1. La6CuTe5 (C2/m): r²SCAN+rVV10 bulk modulus 57 GPa
2. La2PdAu3Ga4 (P-4m2): r2SCAN meta-GGA volume 21 Å³ per atom
3. AuGe2SiP4 (Fmm2): r2SCAN meta-GGA bulk modulus 79 GPa
4. YScTa2Ge2 (P4mm): r2SCAN meta-GGA shear modulus 57.6 GPa, Young's modulus 149 GPa, Poisson ratio 0.29, density 8.84 g/cm³, hydrostatic bulk modulus 117 GPa, universal anisotropy index 2.7
5. BaFe2AsN2 (P21/m): r2SCAN meta-GGA (remark: elastically unstable) elastic constant (C46) -4.6 GPa
6. CaCrF6 (Fm-3m): r²SCAN+U effective density of valence states at 300 K 8.7e+20 per cm³, distance to the next valence band of its spin 0.01 eV, distance to the valence top of the other spin 1.46 eV
7. Sr2Pt (Pnnm): r2SCAN meta-GGA width of hyperbolic range 0.00 eV, mean interband ε2 from 800 to 2500 nm 24
8. Ag2PdAlF6 (P-1): r2SCAN meta-GGA shear modulus 21.2 GPa, Young's modulus 57.9 GPa, Poisson ratio 0.37, density 6.01 g/cm³, hydrostatic bulk modulus 68.3 GPa, universal anisotropy index 2.1
9. ZrCo6Ga5 (Cmmm): r2SCAN meta-GGA nearest neighbours (Co–Ga) 2.47 Å, nearest neighbours (Zr–Co) 2.58 Å
10. Ba2In3Bi2 (C2/m): r²SCAN+rVV10 states at the Fermi level 0.36 per eV per atom
11. BaIn3Ge (I4mm): r2SCAN meta-GGA volume 29 Å³ per atom
12. MgCoSn (P4/nmm): r2SCAN meta-GGA plasma frequency 2.83 eV, rms Fermi velocity 3.83 ×10⁵ m/s, resistivity times mean free path 24.9 ×10⁻¹⁶ Ω m², lowest plasma frequency 2.15 eV, highest plasma frequency 3.12 eV, resistivity times mean free path along best axis 21.3 ×10⁻¹⁶ Ω m²